Simulation summary

Cp2MoH2 + SiCl4 → Cp2Mo(H)Cl + SiHCl3 exchange in the gas phase by ωB97M-V//ωB97X-D3(BJ) (remark: not checked against measurements) -> enthalpy change from reactants to products at 298 K 27.6 kJ mol⁻¹, reaction Gibbs energy ΔrG at 100 °C and 1 bar 21.4 kJ mol⁻¹, reaction Gibbs energy ΔrG at 200 °C and 1 bar 20.0 kJ mol⁻¹, reaction Gibbs energy ΔrG at 300 °C and 1 bar 18.7 kJ mol⁻¹, reaction Gibbs energy ΔrG at 400 °C and 1 bar 17.4 kJ mol⁻¹
Mo (Im-3m, no. 229), ordered substitutional alloy with Au occupying 1/16 of the Mo sites, neutral Mo15Au cell of symmetry Pm-3m by GGA-PBEsol -> average lattice parameter a referred to the host unit cell 3.138 Å
H-passivated Si(110) (initially one H per top-layer Si) with HCl added at a coverage of 2.4 nm⁻², recoil ejection of SiHCl2 from the surface, kick along the outward normal to the group SiHCl2 as a whole, which has 1 Si-Si bond to the surface and whose Si lies 1.19 Å below the highest atom, 1.25 nm² cell at 0 K, one trajectory after a recoil of 6.352 eV, the departing fragment being the kicked atoms with any ligands that hung on them, less any that have broken away by r2SCAN molecular dynamics -> sphere-projected magnetic moment of the leaving fragment at 16.19 fs 0.00 Bohr magnetons, sphere-projected magnetic moment of the leaving fragment at 31.59 fs 0.00 Bohr magnetons, sphere-projected magnetic moment of the leaving fragment at 49.19 fs 0.00 Bohr magnetons, sphere-projected magnetic moment of the leaving fragment at 68.99 fs 0.00 Bohr magnetons, sphere-projected magnetic moment of the leaving fragment at 93.19 fs 0.00 Bohr magnetons, sphere-projected magnetic moment of the leaving fragment at 117.39 fs 0.00 Bohr magnetons
amorphous In-Ga-Zn oxide (In:Ga:Zn = 4:1:1), O atom (bonded to 1 In, 1 Ga and 1 Zn; to 2 In, 1 Ga and 1 Zn without the defect; 2.71 Å from the defect) at interstitial H (charge -1; as a hydroxyl; nearest metals Ga at 2.5 Å, Ga at 2.5 Å, In at 2.6 Å, In at 2.7 Å and In at 2.8 Å) by r²SCAN (remark: not checked against measurements; a learned potential made the glass; the structure isn't a minimum in HSE06; metals trap two of the electrons, and in HSE06 such forms are almost never as stable as charge +1; without the cell's charged background, about 0.2 eV higher per unit of positive charge; with the core hole its sign may differ) -> O 1s binding energy shift without final-state effects, relative to the O average in the defect-free film -0.08 eV, initial-state ΔBE(O 1s) vs. the same atom without the defect -0.42 eV
a-InGaZnO4, O atom (bonded to 2 In and 1 Ga; 3.94 Å from the defect) at an O vacancy holding one H (charge -1; as H on metal; the missing O was bonded to 3 In and 1 Zn; nearest metals In at 1.7 Å, Zn at 1.7 Å, In at 2.1 Å, In at 2.5 Å and Ga at 3.6 Å) by r²SCAN (remark: such values missed their lab check; a learned potential made the glass; it may ionize in a larger cell; metals trap two of the electrons, and in HSE06 such forms are almost never as stable as charge +1) -> ¹⁷O NMR quadrupolar coupling parameter C_Q 5.35 MHz, EFG tensor asymmetry 0.54
nitrogen incorporated in place of oxygen in an amorphous oxide of In, Ga and Zn in the atomic ratio 1:1:2, at an O site originally bonded to Zn at 1.98 Å, In at 2.11 Å, Zn at 2.13 Å, In at 2.21 Å by HISS (remark: a learned potential made the glass; not checked against measurements, and a related check on crystals missed; one site in one model) -> ΔE for filling V_O with ½N2 (q = +2 → -1, EF = E_CBM, negative if favorable) -1.37 eV
amorphous In-Ga-Zn-O (In:Ga:Zn = 2:1:3), O atom (bonded to 3 In and 1 Zn at 2.12 to 2.25 Å), defect-free, quenched sample 6 by HSE06 on r2SCAN geometries (remark: such values missed their lab check; a learned potential made the glass) -> ¹⁷O NMR quadrupolar coupling parameter C_Q -2.53 MHz
amorphous Ga-Zn oxide (Ga:Zn = 5:1), O atom (bonded to 3 Ga and 1 Zn at 1.89 to 2.07 Å), defect-free, quenched sample 3 by r²SCAN (remark: such values missed their lab check; a learned potential made the glass; the sign means little, as η is near 1) -> ¹⁷O NMR quadrupolar coupling parameter C_Q -2.42 MHz, EFG tensor asymmetry 0.98